Q: What does r²SCAN+U shifted to the HSE06 gap give for Mn3TeO8 in P1?
A: The long-wavelength refractive index is 2.38, the high-frequency dielectric constant is 5.68, the refractive index n (λ = 589 nm) is 2.60, the long-wavelength birefringence is 0.233, the optical birefringence at 589 nm is 0.300 and the threshold energy for direct absorption of 1 per micrometer is 2.38 eV.

Q: What does r²SCAN give for Al₅Ir₃La₂ in No. 72?
A: The real part of the dielectric constant at a wavelength of 633 nm is 2.8 and the imaginary part of the relative permittivity at 633 nm is 16.